4H polytype of SiC (P6₃mc) in which nitrogen occupies 0.781% of the carbon sites (3.8×10²⁰ dopants per cm³), dopants: neutral and periodic, site: hexagonal, neighbors: 4 Si, lattice: undoped r2SCAN, site symmetry: 3m, SOC: off by r2SCAN (remark: not checked against measurements; another form is close in energy, and other methods may prefer it) -> electron Fermi energy referenced to the conduction band edge 0.192 eV
InGaZnO4 (R3m) with [Ti_Zn] = 7.7×10²⁰ cm⁻³ (6.25% of all Zn sites), gallium and zinc occupying different crystal layers, neutral dopant superlattice, r2SCAN cell parameters of the undoped host, SOC excluded by LAK on r2SCAN geometries (remark: not checked against measurements; the Fermi level is uncertain) -> electron Fermi energy referenced to the conduction band edge 1.343 eV